DFT results

formula; space group; functional; lowest optical phonon frequency at Γ (imaginary shown as negative) [1/cm]
Al2Ir2NiZnZr3; Amm2, #38; DFT (PBEsol); 112.1
BaRh2Sb; R-3m, #166; DFT (PBEsol); 57.40
SrCaNiZn; R3m; DFT (PBEsol); 84.16
Al2CaZn2; P4/nmm, #129; DFT (PBEsol); 70.60
GaRh2Sc4; R-3m, #166; DFT (PBEsol); 91.50
AuLa2Si2Zn; P-6m2, #187; PET-OMAD-S (machine-learned potential); 51.44
SrYCuS3; P21/m; SevenNet-l3i5 (machine-learned potential); 57.59
orthorhombic gersdorffite (AsNiS); -; DFT (PBEsol); 113.3